{"formula": "15R-silicon carbide", "xc": "PET-OMAD-S (machine-learned potential)", "enthalpy of formation [eV/atom]": -0.27, "measured": "formation enthalpy -65.6 kJ/mol, or -0.34 eV/atom (15R, 298 K)"}